Calculated properties

gaseous Zn(NMe2)(OiPr) by PBE0-D3(BJ) → molecular dipole moment 1.11 D, energy of the highest occupied molecular orbital -5.82 eV, theoretical H-L gap 5.32 eV, E_ZPVE 469.4 kJ mol⁻¹, entropy at 298 K and standard pressure 456 J/(mol K), ω of the strongest IR band (harmonic) 2956 1/cm
isolated neutral P–Sn atom pair, lowest electronic state found, positive when Sn carries the partial positive charge by scalar-relativistic r2SCAN → dipole at 0.6 Å internuclear separation -0.01 D, dipole at 0.7 Å internuclear separation 0.90 D, dipole at 0.8 Å internuclear separation 1.56 D, dipole at 0.9 Å internuclear separation 1.16 D, dipole at 1 Å internuclear separation 0.80 D, dipole at 1.1 Å internuclear separation 0.59 D